Computed values

Within r2SCAN + T-matrix and Boltzmann transport, a tin-on-gallium substitution in β-gallium oxide (C2/m) (q = +1 defects on Ga(oct) sites at 1E20/cm³, excl. free-carrier scattering) (remark: this method missed its lab check on dopants that give free carriers; the defect's scattering is probably a little low; the longest shear waves are probably too slow) is found to have an average inverse relaxation time for phonon-defect scattering at 1 THz of 0.091 ns⁻¹. Within r2SCAN + T-matrix and Boltzmann transport, a tin-on-aluminum substitution in B3 aluminum antimonide (q = +1, n_def = 1 × 10²⁰ cm⁻³, no scattering by free carriers) (remark: this method missed its lab check on dopants that give free carriers; the defect's scattering is probably a little low) is found to have an average inverse relaxation time for phonon-defect scattering at 0.5 THz of 0.047 ns⁻¹, an average inverse relaxation time for phonon-defect scattering at 1 THz of 1.4 ns⁻¹, an average inverse relaxation time for phonon-defect scattering at 1.5 THz of 41 ns⁻¹, an average inverse relaxation time for phonon-defect scattering at 2 THz of 47 ns⁻¹ and an average inverse relaxation time for phonon-defect scattering at 3 THz of 22 ns⁻¹. Within PBEsol (partly with r2SCAN force constants) + T-matrix and Boltzmann transport, a calcium-on-silicon substitution in 4H-silicon carbide (4H phase, silicon k position, q = -2, 1×10²⁶ defects/m³, no scattering by free electrons or holes) (remark: the same calculation in r2SCAN missed its lab check on dopants that give free carriers; the defect's scattering is probably a little low; from a small supercell, whose images affect the defect strongly) is found to have an average inverse relaxation time for phonon-defect scattering at 2 THz of 0.71 ns⁻¹, an average inverse relaxation time for phonon-defect scattering at 3 THz of 6.1 ns⁻¹, an average inverse relaxation time for phonon-defect scattering at 4 THz of 100 ns⁻¹, an average inverse relaxation time for phonon-defect scattering at 6 THz of 120 ns⁻¹, an average inverse relaxation time for phonon-defect scattering at 8 THz of 110 ns⁻¹ and an average inverse relaxation time for phonon-defect scattering at 12 THz of 83 ns⁻¹. Within r2SCAN + T-matrix and Boltzmann transport, a chromium-on-beryllium substitution in bromellite (beryllium oxide) (q = -1, S = 5/2, without phonon–carrier scattering, n_def = 1×10²⁰ cm⁻³) (remark: this method missed its lab check on dopants that give free carriers; the defect's scattering is probably a little low; leaves out scattering by the defect's spin or reorientation) is found to have an average inverse relaxation time for phonon-defect scattering at 3 THz of 11 ns⁻¹, an average inverse relaxation time for phonon-defect scattering at 4 THz of 430 ns⁻¹, an average inverse relaxation time for phonon-defect scattering at 6 THz of 68 ns⁻¹, an average inverse relaxation time for phonon-defect scattering at 8 THz of 66 ns⁻¹, an average inverse relaxation time for phonon-defect scattering at 12 THz of 130 ns⁻¹ and an average inverse relaxation time for phonon-defect scattering at 16 THz of 150 ns⁻¹. Within PBEsol (partly with r2SCAN force constants) + T-matrix and Boltzmann transport, a germanium-on-gallium substitution in zinc blende gallium arsenide (F-43m) (q = +1, n_def = 1 × 10²⁰ cm⁻³, no scattering by free carriers) (remark: the same calculation in r2SCAN missed its lab check on dopants that give free carriers; the defect's scattering is probably a little low) is found to have an average inverse relaxation time for phonon-defect scattering at 0.5 THz of 0.0013 ns⁻¹, an average inverse relaxation time for phonon-defect scattering at 1 THz of 0.023 ns⁻¹, an average inverse relaxation time for phonon-defect scattering at 1.5 THz of 0.39 ns⁻¹, an average inverse relaxation time for phonon-defect scattering at 2 THz of 5.4 ns⁻¹, an average inverse relaxation time for phonon-defect scattering at 3 THz of 10 ns⁻¹ and an average inverse relaxation time for phonon-defect scattering at 4 THz of 0.98 ns⁻¹. A sodium-on-boron substitution in BN (boron nitride) (F-43m) (q = -2, n_def = 1 × 10²⁰ cm⁻³, no scattering by free carriers) was studied in HSE06 (partly with r2SCAN force constants) + T-matrix and Boltzmann transport (remark: the same calculation in r2SCAN missed its lab check on dopants that give free carriers; the defect's scattering is probably a little low), where its average inverse relaxation time for phonon-defect scattering at 3 THz equals 0.48 ns⁻¹, its average inverse relaxation time for phonon-defect scattering at 4 THz equals 1.9 ns⁻¹, its average inverse relaxation time for phonon-defect scattering at 6 THz equals 32 ns⁻¹, its average inverse relaxation time for phonon-defect scattering at 8 THz equals 570 ns⁻¹, its average inverse relaxation time for phonon-defect scattering at 12 THz equals 100 ns⁻¹ and its average inverse relaxation time for phonon-defect scattering at 16 THz equals 130 ns⁻¹. Mn on Al's site in wurtzite AlN (P63mc) (charge +2, 2 unpaired electrons, no free-carrier scattering, 1e20 defects/cm³) was studied in PBEsol (partly with r2SCAN force constants) + T-matrix and Boltzmann transport (remark: the same calculation in r2SCAN missed its lab check on dopants that give free carriers; the defect's scattering is probably a little low; leaves out scattering by the defect's spin or reorientation), where its average inverse relaxation time for phonon-defect scattering at 2 THz equals 0.37 ns⁻¹, its average inverse relaxation time for phonon-defect scattering at 3 THz equals 2.2 ns⁻¹, its average inverse relaxation time for phonon-defect scattering at 4 THz equals 9.2 ns⁻¹, its average inverse relaxation time for phonon-defect scattering at 6 THz equals 100 ns⁻¹, its average inverse relaxation time for phonon-defect scattering at 8 THz equals 95 ns⁻¹ and its average inverse relaxation time for phonon-defect scattering at 12 THz equals 150 ns⁻¹. The O vacancy in wurtzite zinc oxide (q = +2, n_def = 1 × 10²⁰ cm⁻³, no scattering by free carriers) was studied in PBEsol (partly with r2SCAN force constants) + T-matrix and Boltzmann transport (remark: the same calculation in r2SCAN missed its lab check on dopants that give free carriers; the defect's scattering is probably a little low; the longest shear waves are probably too slow; a lower structure may have been missed; this charge state may not be the stable one), where its average inverse relaxation time for phonon-defect scattering at 0.5 THz equals 0.13 ns⁻¹ and its average inverse relaxation time for phonon-defect scattering at 1 THz equals 1.8 ns⁻¹. A carbon-on-boron substitution in c-boron arsenide (q = +1, n_def = 1 × 10²⁰ cm⁻³, no scattering by free carriers) was studied in HSE06 (partly with r2SCAN force constants) + T-matrix and Boltzmann transport (remark: the same calculation in r2SCAN missed its lab check on dopants that give free carriers), where its average inverse relaxation time for phonon-defect scattering at 1.5 THz equals 0.0044 ns⁻¹, its average inverse relaxation time for phonon-defect scattering at 2 THz equals 0.017 ns⁻¹, its average inverse relaxation time for phonon-defect scattering at 3 THz equals 0.13 ns⁻¹, its average inverse relaxation time for phonon-defect scattering at 4 THz equals 0.76 ns⁻¹, its average inverse relaxation time for phonon-defect scattering at 6 THz equals 5.9 ns⁻¹ and its average inverse relaxation time for phonon-defect scattering at 8 THz equals 5.1 ns⁻¹. Within PBEsol (partly with r2SCAN force constants) + T-matrix and Boltzmann transport, S on As's site in zinc-blende AlAs (F-43m) (charge +1, no free-carrier scattering, 1e20 defects/cm³) (remark: the same calculation in r2SCAN missed its lab check on dopants that give free carriers; the defect's scattering is probably a little low) is found to have an average inverse relaxation time for phonon-defect scattering at 0.5 THz of 0.0067 ns⁻¹, an average inverse relaxation time for phonon-defect scattering at 1 THz of 0.12 ns⁻¹, an average inverse relaxation time for phonon-defect scattering at 1.5 THz of 0.71 ns⁻¹, an average inverse relaxation time for phonon-defect scattering at 2 THz of 4.2 ns⁻¹, an average inverse relaxation time for phonon-defect scattering at 3 THz of 44 ns⁻¹ and an average inverse relaxation time for phonon-defect scattering at 4 THz of 77 ns⁻¹. Within r2SCAN + T-matrix and Boltzmann transport, Co on Ga's site in zinc-blende GaP (F-43m) (charge -1, 3 unpaired electrons, no free-carrier scattering, 1e20 defects/cm³) (remark: this method missed its lab check on dopants that give free carriers; the defect's scattering is probably a little low; leaves out scattering by the defect's spin or reorientation; the change in the bonds probably reaches beyond the atoms calculated) is found to have an average inverse relaxation time for phonon-defect scattering at 0.5 THz of 0.0027 ns⁻¹, an average inverse relaxation time for phonon-defect scattering at 1 THz of 0.046 ns⁻¹, an average inverse relaxation time for phonon-defect scattering at 1.5 THz of 0.25 ns⁻¹, an average inverse relaxation time for phonon-defect scattering at 2 THz of 0.94 ns⁻¹ and an average inverse relaxation time for phonon-defect scattering at 3 THz of 12 ns⁻¹. Within r2SCAN + T-matrix and Boltzmann transport, interstitial magnesium in diamond-cubic germanium (q = +2, n_def = 1 × 10²⁰ cm⁻³, no scattering by free carriers) (remark: this method missed its lab check on dopants that give free carriers) is found to have an average inverse relaxation time for phonon-defect scattering at 0.5 THz of 0.0038 ns⁻¹, an average inverse relaxation time for phonon-defect scattering at 1 THz of 0.081 ns⁻¹, an average inverse relaxation time for phonon-defect scattering at 1.5 THz of 0.60 ns⁻¹, an average inverse relaxation time for phonon-defect scattering at 2 THz of 10 ns⁻¹, an average inverse relaxation time for phonon-defect scattering at 3 THz of 29 ns⁻¹ and an average inverse relaxation time for phonon-defect scattering at 4 THz of 53 ns⁻¹. Within PBEsol (partly with r2SCAN force constants) + T-matrix and Boltzmann transport, interstitial arsenic in diamond (carbon) (charge state +2, 1 unpaired electron, free-carrier scattering neglected, defect concentration 1 × 10²⁰ cm⁻³) (remark: the same calculation in r2SCAN missed its lab check on dopants that give free carriers; leaves out scattering by the defect's spin or reorientation; from a small supercell, whose images affect the defect strongly) is found to have an average inverse relaxation time for phonon-defect scattering at 4 THz of 5.2 ns⁻¹, an average inverse relaxation time for phonon-defect scattering at 6 THz of 310 ns⁻¹, an average inverse relaxation time for phonon-defect scattering at 8 THz of 550 ns⁻¹, an average inverse relaxation time for phonon-defect scattering at 12 THz of 310 ns⁻¹, an average inverse relaxation time for phonon-defect scattering at 16 THz of 190 ns⁻¹ and an average inverse relaxation time for phonon-defect scattering at 24 THz of 160 ns⁻¹. Interstitial nitrogen in diamond cubic silicon (neutral charge state, 1 unpaired electron, defect concentration 1 × 10²⁰ cm⁻³) was studied in HSE06 (partly with r2SCAN force constants) + T-matrix and Boltzmann transport (remark: the same calculation in r2SCAN missed its lab check; leaves out scattering by the defect's spin or reorientation; from a small supercell, whose images affect the defect strongly), where its average inverse relaxation time for phonon-defect scattering at 1 THz equals 0.056 ns⁻¹, its average inverse relaxation time for phonon-defect scattering at 1.5 THz equals 0.32 ns⁻¹, its average inverse relaxation time for phonon-defect scattering at 2 THz equals 1.3 ns⁻¹, its average inverse relaxation time for phonon-defect scattering at 3 THz equals 40 ns⁻¹, its average inverse relaxation time for phonon-defect scattering at 4 THz equals 110 ns⁻¹ and its average inverse relaxation time for phonon-defect scattering at 6 THz equals 95 ns⁻¹. A phosphorus-on-aluminum substitution in sapphire (alumina) (q = +2, n_def = 1 × 10²⁰ cm⁻³, no scattering by free carriers) was studied in r2SCAN + T-matrix and Boltzmann transport (remark: this method missed its lab check on dopants that give free carriers; the defect's scattering is probably a little low), where its average inverse relaxation time for phonon-defect scattering at 2 THz equals 0.18 ns⁻¹, its average inverse relaxation time for phonon-defect scattering at 3 THz equals 1.1 ns⁻¹, its average inverse relaxation time for phonon-defect scattering at 4 THz equals 4.3 ns⁻¹, its average inverse relaxation time for phonon-defect scattering at 6 THz equals 63 ns⁻¹, its average inverse relaxation time for phonon-defect scattering at 8 THz equals 100 ns⁻¹ and its average inverse relaxation time for phonon-defect scattering at 12 THz equals 130 ns⁻¹. Within PBEsol (partly with r2SCAN force constants) + T-matrix and Boltzmann transport, a nitrogen-on-phosphorus substitution in zinc blende boron phosphide (neutral charge state, defect density 1×10²⁰ cm⁻³) (remark: the same calculation in r2SCAN missed its lab check) is found to have an average inverse relaxation time for phonon-defect scattering at 1.5 THz of 0.013 ns⁻¹, an average inverse relaxation time for phonon-defect scattering at 2 THz of 0.041 ns⁻¹, an average inverse relaxation time for phonon-defect scattering at 3 THz of 0.21 ns⁻¹, an average inverse relaxation time for phonon-defect scattering at 4 THz of 0.68 ns⁻¹, an average inverse relaxation time for phonon-defect scattering at 6 THz of 5.8 ns⁻¹ and an average inverse relaxation time for phonon-defect scattering at 8 THz of 29 ns⁻¹. Within PBEsol (partly with r2SCAN force constants) + T-matrix and Boltzmann transport, a magnesium-on-indium substitution in cubic indium oxide (In site with C2 symmetry, charge state +1, free-carrier scattering neglected, defect concentration 1 × 10²⁰ cm⁻³) (remark: the same calculation in r2SCAN missed its lab check on dopants that give free carriers; the defect's scattering is probably a little low) is found to have an average inverse relaxation time for phonon-defect scattering at 0.5 THz of 0.067 ns⁻¹, an average inverse relaxation time for phonon-defect scattering at 1 THz of 1.0 ns⁻¹, an average inverse relaxation time for phonon-defect scattering at 1.5 THz of 5.5 ns⁻¹, an average inverse relaxation time for phonon-defect scattering at 2 THz of 21 ns⁻¹, an average inverse relaxation time for phonon-defect scattering at 3 THz of 67 ns⁻¹ and an average inverse relaxation time for phonon-defect scattering at 4 THz of 80 ns⁻¹. H on P's site in zinc-blende InP (F-43m) (charge +2, H relaxed off the site, no free-carrier scattering, 1e20 defects/cm³) was studied in r2SCAN + T-matrix and Boltzmann transport (remark: this method missed its lab check on dopants that give free carriers; the defect's scattering is probably a little low), where its average inverse relaxation time for phonon-defect scattering at 0.5 THz equals 0.35 ns⁻¹, its average inverse relaxation time for phonon-defect scattering at 1 THz equals 12 ns⁻¹, its average inverse relaxation time for phonon-defect scattering at 1.5 THz equals 120 ns⁻¹, its average inverse relaxation time for phonon-defect scattering at 2 THz equals 74 ns⁻¹ and its average inverse relaxation time for phonon-defect scattering at 3 THz equals 82 ns⁻¹. Within HSE06 (partly with r2SCAN force constants) + T-matrix and Boltzmann transport, an arsenic-on-magnesium substitution in MgO (magnesium oxide) (Fm-3m) (q = +1, n_def = 1 × 10²⁰ cm⁻³, no scattering by free carriers) (remark: the same calculation in r2SCAN missed its lab check on dopants that give free carriers; the defect's scattering is probably a little low) is found to have an average inverse relaxation time for phonon-defect scattering at 2 THz of 0.56 ns⁻¹, an average inverse relaxation time for phonon-defect scattering at 3 THz of 9.2 ns⁻¹, an average inverse relaxation time for phonon-defect scattering at 4 THz of 360 ns⁻¹, an average inverse relaxation time for phonon-defect scattering at 6 THz of 60 ns⁻¹, an average inverse relaxation time for phonon-defect scattering at 8 THz of 80 ns⁻¹ and an average inverse relaxation time for phonon-defect scattering at 12 THz of 140 ns⁻¹. Within r2SCAN + T-matrix and Boltzmann transport, a silicon-on-indium substitution in zinc blende indium arsenide (q = +1, n_def = 1 × 10²⁰ cm⁻³, no scattering by free carriers) (remark: this method missed its lab check on dopants that give free carriers; the defect's scattering is probably a little low; the host's gap nearly or wholly closes in this functional) is found to have an average inverse relaxation time for phonon-defect scattering at 0.5 THz of 0.065 ns⁻¹, an average inverse relaxation time for phonon-defect scattering at 1 THz of 1.9 ns⁻¹, an average inverse relaxation time for phonon-defect scattering at 1.5 THz of 21 ns⁻¹ and an average inverse relaxation time for phonon-defect scattering at 2 THz of 64 ns⁻¹. Within PBEsol (partly with r2SCAN force constants) + T-matrix and Boltzmann transport, a hafnium-on-tin substitution in cassiterite (tin dioxide) (neutral charge state, defect density 1×10²⁰ cm⁻³) (remark: the same calculation in r2SCAN missed its lab check) is found to have an average inverse relaxation time for phonon-defect scattering at 1.5 THz of 0.86 ns⁻¹, an average inverse relaxation time for phonon-defect scattering at 2 THz of 17 ns⁻¹, an average inverse relaxation time for phonon-defect scattering at 3 THz of 41 ns⁻¹, an average inverse relaxation time for phonon-defect scattering at 4 THz of 28 ns⁻¹, an average inverse relaxation time for phonon-defect scattering at 6 THz of 16 ns⁻¹ and an average inverse relaxation time for phonon-defect scattering at 8 THz of 37 ns⁻¹. Within HSE06 (partly with r2SCAN force constants) + T-matrix and Boltzmann transport, a lead-on-gallium substitution in wurtzite gallium nitride (q = +1, n_def = 1 × 10²⁰ cm⁻³, no scattering by free carriers) (remark: the same calculation in r2SCAN missed its lab check on dopants that give free carriers; the defect's scattering is probably a little low; from a small supercell, whose images affect the defect strongly) is found to have an average inverse relaxation time for phonon-defect scattering at 1 THz of 0.24 ns⁻¹, an average inverse relaxation time for phonon-defect scattering at 1.5 THz of 1.8 ns⁻¹, an average inverse relaxation time for phonon-defect scattering at 2 THz of 11 ns⁻¹, an average inverse relaxation time for phonon-defect scattering at 3 THz of 250 ns⁻¹, an average inverse relaxation time for phonon-defect scattering at 4 THz of 56 ns⁻¹ and an average inverse relaxation time for phonon-defect scattering at 6 THz of 42 ns⁻¹. A zirconium-on-silicon substitution in zinc blende Ge₀.₅Si₀.₅ (F-43m) (ordered approximant, 1e20 defects/cc, charge state 0, Zr in its relaxed off-site position) was studied in r2SCAN + T-matrix and Boltzmann transport (remark: this method missed its lab check; the real, disordered material conducts heat much less well), where its average inverse relaxation time for phonon-defect scattering at 0.5 THz equals 0.055 ns⁻¹, its average inverse relaxation time for phonon-defect scattering at 1 THz equals 1.1 ns⁻¹, its average inverse relaxation time for phonon-defect scattering at 1.5 THz equals 8.9 ns⁻¹, its average inverse relaxation time for phonon-defect scattering at 2 THz equals 140 ns⁻¹, its average inverse relaxation time for phonon-defect scattering at 3 THz equals 140 ns⁻¹ and its average inverse relaxation time for phonon-defect scattering at 4 THz equals 99 ns⁻¹. Within HSE06 (partly with r2SCAN force constants) + T-matrix and Boltzmann transport, an arsenic-on-gallium substitution in ZnInGaO₄ (indium gallium zinc oxide) (R3m) (ordered structure, +2 charge state, defect concentration 1×10²⁰ cm⁻³, electron-phonon scattering neglected) (remark: the same calculation in r2SCAN missed its lab check on dopants that give free carriers; the defect's scattering is probably a little low; the real, disordered material conducts heat much less well) is found to have an average inverse relaxation time for phonon-defect scattering at 0.5 THz of 0.010 ns⁻¹, an average inverse relaxation time for phonon-defect scattering at 1 THz of 0.14 ns⁻¹, an average inverse relaxation time for phonon-defect scattering at 1.5 THz of 0.61 ns⁻¹, an average inverse relaxation time for phonon-defect scattering at 2 THz of 1.9 ns⁻¹, an average inverse relaxation time for phonon-defect scattering at 3 THz of 28 ns⁻¹ and an average inverse relaxation time for phonon-defect scattering at 4 THz of 36 ns⁻¹. Within r2SCAN + T-matrix and Boltzmann transport, Li on Si's site in beta-Si3N4 (P63/m) (charge -3, no free-carrier scattering, 1e20 defects/cm³) (remark: this method missed its lab check on dopants that give free carriers; the defect's scattering is probably a little low; this method makes the pure crystal's conductivity far too high) is found to have an average inverse relaxation time for phonon-defect scattering at 2 THz of 0.80 ns⁻¹, an average inverse relaxation time for phonon-defect scattering at 3 THz of 9.1 ns⁻¹, an average inverse relaxation time for phonon-defect scattering at 4 THz of 12 ns⁻¹, an average inverse relaxation time for phonon-defect scattering at 6 THz of 120 ns⁻¹, an average inverse relaxation time for phonon-defect scattering at 8 THz of 170 ns⁻¹ and an average inverse relaxation time for phonon-defect scattering at 12 THz of 130 ns⁻¹.